Computed values

crystal; symmetry; case; theory; remark; result; experimental value
PbSnSTe; R3m; -; r2SCAN+rVV10; doubtful: the gap is so narrow that the bands may be inverted; electron effective mass 0.15 m_e; -
zirconium dioxide (ZrO2); Pca21; (100) surface, 5.3 Å thick layer; HSE06@PBE; -; electron affinity 2.9 eV; ZrO2 (phase not stated): electron affinity = 2.5 eV
zinc-blende gallium arsenide; -; point defect Bi_As, sublattice concentration 1/16; PET-OMat-S+D3(BJ) (machine-learned potential); -; substitution energy 1.2 eV; -
Ca3NSb; Pm-3m; Se substituting for Sb, 1 in 7; LDA; doubtful: it includes the strain energy of another functional's geometry; substitution energy -0.2 eV; -